Simulation summary

HfNiGe [Pnma], r2SCAN structure, axes b < a < c
functional: DFT-PBEsol
ballistic conductance per area (across the (111) plane): 0.0797 ×10¹⁵ S/m²

lutetium aluminum silicide LuAlSi [Cmcm], structure optimized with r2SCAN, axes chosen so that b > c > a
functional: DFT-PBEsol
ballistic conductance per area (across the (111) plane): 0.458 ×10¹⁵ S/m²

intermetallic YRh₅ [P6/mmm], cell and coordinates from the r²SCAN meta-GGA
functional: LAK
ballistic conductance per area (across the (0001) plane): 1.15 ×10¹⁵ S/m²
ballistic conductance per area (across the (10-10) plane): 0.859 ×10¹⁵ S/m²
ballistic conductance per area (across the (11-20) plane): 0.896 ×10¹⁵ S/m²
ballistic conductance per area (across the (10-11) plane): 1.12 ×10¹⁵ S/m²

zirconium germanide Zr₅Ge₃ [P6₃/mcm], cell and coordinates from the r²SCAN meta-GGA
functional: hybrid DFT (HSE06)
ballistic conductance per area (across the (0001) plane): 0.329 ×10¹⁵ S/m²
ballistic conductance per area (across the (10-10) plane): 0.231 ×10¹⁵ S/m²
ballistic conductance per area (across the (11-20) plane): 0.236 ×10¹⁵ S/m²
ballistic conductance per area (across the (10-11) plane): 0.310 ×10¹⁵ S/m²

intermetallic Na₃AgIn₂ [Fd3̄m], cell and coordinates from the r²SCAN meta-GGA
functional: LAK
ballistic conductance per area (across the (001) plane): 0.240 ×10¹⁵ S/m²
ballistic conductance per area (across the (110) plane): 0.242 ×10¹⁵ S/m²
ballistic conductance per area (across the (111) plane): 0.236 ×10¹⁵ S/m²

MgAuGa [P-62m], r2SCAN structure
functional: r²SCAN + SOC
ballistic conductance per area (across the (0001) plane): 0.503 ×10¹⁵ S/m²
ballistic conductance per area (across the (10-10) plane): 0.440 ×10¹⁵ S/m²
ballistic conductance per area (across the (11-20) plane): 0.439 ×10¹⁵ S/m²
ballistic conductance per area (across the (10-11) plane): 0.526 ×10¹⁵ S/m²

intermetallic LuPtGa [Pnma], r²SCAN meta-GGA geometry, axes labelled c, a, b from longest to shortest
functional: LAK
ballistic conductance per area (across the (001) plane): 0.383 ×10¹⁵ S/m²
ballistic conductance per area (across the (100) plane): 0.587 ×10¹⁵ S/m²
ballistic conductance per area (across the (010) plane): 0.523 ×10¹⁵ S/m²
ballistic conductance per area (across the (110) plane): 0.570 ×10¹⁵ S/m²
ballistic conductance per area (across the (101) plane): 0.540 ×10¹⁵ S/m²
ballistic conductance per area (across the (011) plane): 0.497 ×10¹⁵ S/m²

strontium ruthenium germanide SrRu₂Ge₂ [I4/mmm], cell and coordinates from the r²SCAN meta-GGA
functional: r²SCAN + SOC
ballistic conductance per area (across the (001) plane): 0.228 ×10¹⁵ S/m²
ballistic conductance per area (across the (100) plane): 0.284 ×10¹⁵ S/m²
ballistic conductance per area (across the (110) plane): 0.291 ×10¹⁵ S/m²
ballistic conductance per area (across the (101) plane): 0.292 ×10¹⁵ S/m²
ballistic conductance per area (across the (111) plane): 0.294 ×10¹⁵ S/m²

silver subfluoride (Ag₂F), cell and coordinates from the r²SCAN meta-GGA
functional: DFT (r2SCAN)
ballistic conductance per area (across the (0001) plane): 0.159 ×10¹⁵ S/m²
ballistic conductance per area (across the (10-10) plane): 0.386 ×10¹⁵ S/m²
ballistic conductance per area (across the (11-20) plane): 0.394 ×10¹⁵ S/m²
ballistic conductance per area (across the (10-11) plane): 0.361 ×10¹⁵ S/m²

intermetallic ScCu₂ [I4/mmm]
functional: DFT-PBEsol
remark: not checked against measurements
ballistic conductance per area (across the (001) plane): 0.489 ×10¹⁵ S/m²
ballistic conductance per area (across the (100) plane): 0.559 ×10¹⁵ S/m²
ballistic conductance per area (across the (110) plane): 0.599 ×10¹⁵ S/m²
ballistic conductance per area (across the (101) plane): 0.563 ×10¹⁵ S/m²
ballistic conductance per area (across the (111) plane): 0.592 ×10¹⁵ S/m²
ballistic conductance per area (mean over all planes): 0.559 ×10¹⁵ S/m²

intermetallic BaNi₂Al₉ [P6/mmm], cell and coordinates from the r²SCAN meta-GGA
functional: r²SCAN + SOC
ballistic conductance per area (across the (0001) plane): 0.430 ×10¹⁵ S/m²
ballistic conductance per area (across the (10-10) plane): 0.377 ×10¹⁵ S/m²
ballistic conductance per area (across the (11-20) plane): 0.377 ×10¹⁵ S/m²
ballistic conductance per area (across the (10-11) plane): 0.423 ×10¹⁵ S/m²

hafnium gallium antimonide Hf₂GaSb₃ [P4̄m2], cell and coordinates from the r²SCAN meta-GGA
functional: LAK
ballistic conductance per area (across the (001) plane): 0.171 ×10¹⁵ S/m²
ballistic conductance per area (across the (100) plane): 0.459 ×10¹⁵ S/m²
ballistic conductance per area (across the (110) plane): 0.407 ×10¹⁵ S/m²
ballistic conductance per area (across the (101) plane): 0.424 ×10¹⁵ S/m²
ballistic conductance per area (across the (111) plane): 0.394 ×10¹⁵ S/m²

intermetallic TaPd₂ [Immm], crystal structure from r²SCAN, cell edges a, b, c in order of increasing length
functional: DFT (r2SCAN)
ballistic conductance per area (across the (001) plane): 0.496 ×10¹⁵ S/m²
ballistic conductance per area (across the (100) plane): 0.922 ×10¹⁵ S/m²
ballistic conductance per area (across the (010) plane): 0.892 ×10¹⁵ S/m²
ballistic conductance per area (across the (110) plane): 0.905 ×10¹⁵ S/m²
ballistic conductance per area (across the (101) plane): 0.907 ×10¹⁵ S/m²
ballistic conductance per area (across the (011) plane): 0.838 ×10¹⁵ S/m²

ThCr2Si2-type YIr₂Si₂, cell and coordinates from the r²SCAN meta-GGA
functional: hybrid DFT (HSE06)
ballistic conductance per area (across the (001) plane): 0.509 ×10¹⁵ S/m²
ballistic conductance per area (across the (100) plane): 0.365 ×10¹⁵ S/m²
ballistic conductance per area (across the (110) plane): 0.349 ×10¹⁵ S/m²
ballistic conductance per area (across the (101) plane): 0.393 ×10¹⁵ S/m²
ballistic conductance per area (across the (111) plane): 0.373 ×10¹⁵ S/m²

ε-Cu₃Sn [Pmmn], in the setting with a < b
functional: TASK
remark: not checked against measurements
ballistic conductance per area (across the (111) plane): 0.775 ×10¹⁵ S/m²
ballistic conductance per area (mean over all planes): 0.768 ×10¹⁵ S/m²

intermetallic LiLuSn [P6₃mc], cell and coordinates from the r²SCAN meta-GGA
functional: DFT (r2SCAN)
ballistic conductance per area (across the (0001) plane): 0.125 ×10¹⁵ S/m²
ballistic conductance per area (across the (10-10) plane): 0.145 ×10¹⁵ S/m²
ballistic conductance per area (across the (11-20) plane): 0.147 ×10¹⁵ S/m²
ballistic conductance per area (across the (10-11) plane): 0.139 ×10¹⁵ S/m²

CsCl-type YMg, cell and coordinates from the r²SCAN meta-GGA
functional: DFT (r2SCAN)
ballistic conductance per area (across the (001) plane): 0.610 ×10¹⁵ S/m²
ballistic conductance per area (across the (110) plane): 0.639 ×10¹⁵ S/m²
ballistic conductance per area (across the (111) plane): 0.601 ×10¹⁵ S/m²

scandium copper germanide ScCuGe [P6̄2m], cell and coordinates from the r²SCAN meta-GGA
functional: DFT (r2SCAN)
ballistic conductance per area (across the (0001) plane): 0.182 ×10¹⁵ S/m²
ballistic conductance per area (across the (10-10) plane): 0.102 ×10¹⁵ S/m²
ballistic conductance per area (across the (11-20) plane): 0.0986 ×10¹⁵ S/m²
ballistic conductance per area (across the (10-11) plane): 0.163 ×10¹⁵ S/m²

intermetallic Pd₂In₃ [P3̄m1]
functional: r²SCAN + SOC
remark: not checked against measurements
ballistic conductance per area (across the (0001) plane): 0.418 ×10¹⁵ S/m²
ballistic conductance per area (across the (10-10) plane): 0.538 ×10¹⁵ S/m²
ballistic conductance per area (across the (11-20) plane): 0.524 ×10¹⁵ S/m²
ballistic conductance per area (across the (10-11) plane): 0.515 ×10¹⁵ S/m²
ballistic conductance per area (mean over all planes): 0.505 ×10¹⁵ S/m²

YNiGa [Pnma], r2SCAN structure, axes b < a < c
functional: DFT (r2SCAN)
ballistic conductance per area (across the (001) plane): 0.373 ×10¹⁵ S/m²
ballistic conductance per area (across the (100) plane): 0.472 ×10¹⁵ S/m²
ballistic conductance per area (across the (010) plane): 0.528 ×10¹⁵ S/m²
ballistic conductance per area (across the (110) plane): 0.530 ×10¹⁵ S/m²
ballistic conductance per area (across the (101) plane): 0.443 ×10¹⁵ S/m²
ballistic conductance per area (across the (011) plane): 0.495 ×10¹⁵ S/m²

YPdTl [P-62m], r2SCAN structure
functional: hybrid DFT (HSE06)
ballistic conductance per area (across the (0001) plane): 0.525 ×10¹⁵ S/m²
ballistic conductance per area (across the (10-10) plane): 0.239 ×10¹⁵ S/m²
ballistic conductance per area (across the (11-20) plane): 0.240 ×10¹⁵ S/m²
ballistic conductance per area (across the (10-11) plane): 0.503 ×10¹⁵ S/m²

intermetallic CaAg₂ [Imma], crystal structure from r²SCAN, cell edges a, b, c in order of increasing length
functional: LAK
ballistic conductance per area (across the (001) plane): 0.479 ×10¹⁵ S/m²
ballistic conductance per area (across the (100) plane): 0.550 ×10¹⁵ S/m²
ballistic conductance per area (across the (010) plane): 0.414 ×10¹⁵ S/m²
ballistic conductance per area (across the (110) plane): 0.545 ×10¹⁵ S/m²
ballistic conductance per area (across the (101) plane): 0.544 ×10¹⁵ S/m²
ballistic conductance per area (across the (011) plane): 0.446 ×10¹⁵ S/m²

nickel gold silicide Ni₃AuSi₆ [R3̄m], cell and coordinates from the r²SCAN meta-GGA
functional: hybrid DFT (HSE06)
ballistic conductance per area (across the (0001) plane): 0.229 ×10¹⁵ S/m²
ballistic conductance per area (across the (10-10) plane): 0.529 ×10¹⁵ S/m²
ballistic conductance per area (across the (11-20) plane): 0.503 ×10¹⁵ S/m²
ballistic conductance per area (across the (10-11) plane): 0.526 ×10¹⁵ S/m²

copper disulfide [Pnnm], relaxed using the r2SCAN functional, c the shortest axis and b the longest
functional: DFT-PBEsol
ballistic conductance per area (across the (111) plane): 0.621 ×10¹⁵ S/m²

intermetallic Ti₃Pd₅ [P4/mmm], cell and coordinates from the r²SCAN meta-GGA
functional: hybrid DFT (HSE06)
remark: the lattice has imaginary phonons at 295 K in one or more functionals
ballistic conductance per area (across the (001) plane): 0.274 ×10¹⁵ S/m²
ballistic conductance per area (across the (100) plane): 0.597 ×10¹⁵ S/m²
ballistic conductance per area (across the (110) plane): 0.606 ×10¹⁵ S/m²
ballistic conductance per area (across the (101) plane): 0.578 ×10¹⁵ S/m²
ballistic conductance per area (across the (111) plane): 0.597 ×10¹⁵ S/m²

mercury tantalum sulfide HgTaS₂ [R3̄m], cell and coordinates from the r²SCAN meta-GGA
functional: DFT-PBEsol
remark: without dispersion, so weakly bound layers or chains may lie too far apart; the lattice has imaginary phonons at 295 K in one or more functionals
ballistic conductance per area (across the (0001) plane): 0.172 ×10¹⁵ S/m²
ballistic conductance per area (across the (10-10) plane): 0.467 ×10¹⁵ S/m²
ballistic conductance per area (across the (11-20) plane): 0.463 ×10¹⁵ S/m²
ballistic conductance per area (across the (10-11) plane): 0.463 ×10¹⁵ S/m²

calcium copper phosphide CaCu₂P₂ [I4/mmm], cell and coordinates from the r²SCAN meta-GGA
functional: DFT-PBEsol
ballistic conductance per area (across the (001) plane): 0.373 ×10¹⁵ S/m²
ballistic conductance per area (across the (100) plane): 0.293 ×10¹⁵ S/m²
ballistic conductance per area (across the (110) plane): 0.294 ×10¹⁵ S/m²
ballistic conductance per area (across the (101) plane): 0.306 ×10¹⁵ S/m²
ballistic conductance per area (across the (111) plane): 0.303 ×10¹⁵ S/m²

TiNiSi-type LaPtSn, r²SCAN meta-GGA geometry, axes labelled c, a, b from longest to shortest
functional: DFT (r2SCAN)
ballistic conductance per area (across the (111) plane): 0.415 ×10¹⁵ S/m²

intermetallic BaAu₂ [P6/mmm], cell and coordinates from the r²SCAN meta-GGA
functional: DFT (r2SCAN)
ballistic conductance per area (across the (0001) plane): 0.201 ×10¹⁵ S/m²
ballistic conductance per area (across the (10-10) plane): 0.330 ×10¹⁵ S/m²
ballistic conductance per area (across the (11-20) plane): 0.330 ×10¹⁵ S/m²
ballistic conductance per area (across the (10-11) plane): 0.299 ×10¹⁵ S/m²

intermetallic Zr₂Ag [I4/mmm], cell and coordinates from the r²SCAN meta-GGA
functional: DFT-PBEsol
ballistic conductance per area (across the (001) plane): 0.506 ×10¹⁵ S/m²
ballistic conductance per area (across the (100) plane): 0.477 ×10¹⁵ S/m²
ballistic conductance per area (across the (110) plane): 0.453 ×10¹⁵ S/m²
ballistic conductance per area (across the (101) plane): 0.474 ×10¹⁵ S/m²
ballistic conductance per area (across the (111) plane): 0.459 ×10¹⁵ S/m²

Zr5Sn3Se [P63/mcm], r2SCAN structure
functional: LAK
ballistic conductance per area (across the (0001) plane): 0.280 ×10¹⁵ S/m²
ballistic conductance per area (across the (10-10) plane): 0.170 ×10¹⁵ S/m²
ballistic conductance per area (across the (11-20) plane): 0.174 ×10¹⁵ S/m²
ballistic conductance per area (across the (10-11) plane): 0.246 ×10¹⁵ S/m²

B2 YCd [Pm-3m], r2SCAN structure
functional: LAK
ballistic conductance per area (across the (001) plane): 0.529 ×10¹⁵ S/m²
ballistic conductance per area (across the (110) plane): 0.593 ×10¹⁵ S/m²
ballistic conductance per area (across the (111) plane): 0.601 ×10¹⁵ S/m²